compound & space group & system & functional & remark & formation enthalpy [eV] \\
\hline
triclinic YScAlN$_3$ & P1, triclinic & neutral antisite Sc on the Y sublattice (site 2 of 2), 24-atom cell, from the pure elements & WC & doubtful: it includes the strain energy of another functional's geometry & -0.62 \\
triclinic SnSi$_5$C$_4$Ge$_2$ & P1, triclinic & neutral vacant Si site (site 2 of 5), 24-atom cell, from the pure elements & PET-MAD-S 1.6 (machine-learned potential) & - & 0.18 \\
trigonal ZrPtSSe$_3$ & P3m1, trigonal & neutral antisite S on the Se sublattice (site 2 of 3), 24-atom cell, from the pure elements & DFT (LDA) & doubtful: it includes the strain energy of another functional's geometry & -0.52 \\
orthorhombic Ti$_2$ZnSn & Pmmm, orthorhombic & neutral vacant Sn site, 32-atom cell, from the pure elements & PET-OMAD-S (machine-learned potential) & - & 2.13 \\
triclinic LaBN$_2$ & P$\bar{1}$, triclinic & neutral vacant B site (site 1 of 3), 24-atom cell, from the pure elements & MACE-MPA-0 (machine-learned potential) & - & 5.10 \\
rhombohedral Ti$_4$C$_3$N & R$\bar{3}$m, rhombohedral & neutral vacant Ti site (next to 3 C and 3 N), 32-atom cell, from the pure elements & DFT-PBE & - & 6.69 \\
triclinic Mg$_3$CdZn$_2$O$_6$ & P1, triclinic & neutral vacant O site (site 6 of 6), 24-atom cell, from the pure elements & DFT-PBEsol & - & 3.61 \\
trigonal CaMn$_2$Te$_3$ & P$\bar{3}$m1, trigonal & neutral vacant Te site (next to 3 Ca and 3 Mn), 24-atom cell, from the pure elements & DFT-PBEsol & not the ground state & 2.87 \\
trigonal Sn$_2$SSe$_3$ & P3m1, trigonal & neutral vacant Se site (site 2 of 3), 24-atom cell, from the pure elements & r²SCAN+rVV10 & doubtful: it includes the strain energy of another functional's geometry & 1.64 \\
Pd2AgSn2 & P3m1 & neutral Pd-on-Ag antisite, 30-atom cell, from the pure elements & rev-vdW-DF2 & doubtful: it includes the strain energy of another functional's geometry & -0.44 \\
AlB2-type MnB$_2$ & - & neutral vacant Mn site, 24-atom cell, B-rich & DFT-PBEsol & doubtful: it includes the strain energy of another functional's geometry & 0.77 \\
Th3P4-type Hf$_3$N$_4$ & - & neutral Li at an interstitial site, 28-atom cell, N-rich & WC & doubtful: it includes the strain energy of another functional's geometry & 3.76 \\
Mo2Se3Te & Pmm2 & neutral Te vacancy, 24-atom cell, from the pure elements & DFT (LDA) & doubtful: it includes the strain energy of another functional's geometry & 2.53 \\
tetragonal LiZnPS$_4$ & I$\bar{4}$, tetragonal & neutral Li self-interstitial, 35-atom cell, from the pure elements & DFT (LDA) & - & -0.56 \\
α-ZrSi & Pnma, orthorhombic & neutral C at an interstitial site, 32-atom cell, Zr-rich & PET-OMat-S (machine-learned potential) & - & 1.75 \\
rhombohedral MgNiO$_2$ & R$\bar{3}$m, rhombohedral & neutral H at an interstitial site, 28-atom cell, from the pure elements & DFT-r2SCAN & - & 2.23 \\
orthorhombic Ba$_2$TiSnO$_6$ & Amm2, orthorhombic & neutral antisite Sn on the Ti sublattice, 40-atom cell, from the pure elements & DFT-PBEsol & - & 4.60 \\
rhombohedral Ge$_3$Si$_3$N$_8$ & R3, rhombohedral & neutral vacant N site (next to 1 Ge and 2 Si), 28-atom cell, from the pure elements & DFT (LDA) & doubtful: it includes the strain energy of another functional's geometry & 4.70 \\
rhombohedral PbSnSSe & R3m, rhombohedral & neutral antisite Sn on the S sublattice, 28-atom cell, from the pure elements & DFT-PBE & - & 2.34 \\
Al2SbAs & P-4m2 & neutral As vacancy, 32-atom cell, from the pure elements & DFT-PBEsol & - & 3.59 \\
monoclinic Sc$_2$AlN$_3$ & P2$_1$/m, monoclinic & neutral antisite Sc on the Al sublattice, 24-atom cell, from the pure elements & DFT-r2SCAN & - & -1.89 \\
triclinic In$_6$AlAs$_7$ & P1, triclinic & neutral vacant As site (site 2 of 7), 28-atom cell, from the pure elements & PET-MAD-S 1.6+D3(BJ) (machine-learned potential) & - & 2.58 \\
trigonal Ge$_2$SbAsTe$_5$ & P3m1, trigonal & neutral antisite As on the Ge sublattice (site 2 of 2), 36-atom cell, from the pure elements & DFT (LDA) & - & 0.59 \\
NiCoSi4 & R-3m & neutral Ni-on-Co antisite, 24-atom cell, from the pure elements & DFT (LDA) & doubtful: it includes the strain energy of another functional's geometry & 0.45 \\
tetragonal Ti$_2$Pt$_2$SiGe & P$\bar{4}$m2, tetragonal & neutral vacant Pt site (next to 4 Ge and 4 Ti), 24-atom cell, from the pure elements & SevenNet-0 (machine-learned potential) & - & 2.37 \\
triclinic Nb$_2$V$_2$CN$_3$ & P1, triclinic & neutral vacant N site (next to 2 Nb and 4 V), 32-atom cell, from the pure elements & MACE-MPA-0 (machine-learned potential) & - & 1.14 \\
orthorhombic Mg$_3$CdF$_8$ & Pmmm, orthorhombic & neutral vacant Mg site (site 3 of 3), 36-atom cell, from the pure elements & SevenNet-l3i5 (machine-learned potential) & - & 11.80 \\
cubic Ba$_2$NaOsO$_6$ & Fm$\bar{3}$m, cubic & neutral H at an interstitial site, 30-atom cell, from the pure elements & WC & doubtful: it includes the strain energy of another functional's geometry & -0.54 \\
trigonal Ti$_3$Ta$_3$Al$_2$C$_4$ & P3m1, trigonal & neutral C self-interstitial, 48-atom cell, from the pure elements & DFT-r2SCAN & - & 0.84 \\
WSeS & P-6m2 & neutral W vacancy (next to 6 S), 24-atom cell, from the pure elements & DFT-PBE & doubtful: it includes the strain energy of another functional's geometry & 6.06 \\
trigonal In$_2$GaP$_2$Sb & P3m1, trigonal & neutral vacant P site (site 4 of 4), 36-atom cell, from the pure elements & DFT-PBE & doubtful: it includes the strain energy of another functional's geometry & 2.09 \\
tetragonal Zn$_2$SSe & P$\bar{4}$m2, tetragonal & neutral vacant S site, 32-atom cell, from the pure elements & DFT-PBEsol & - & 3.76 \\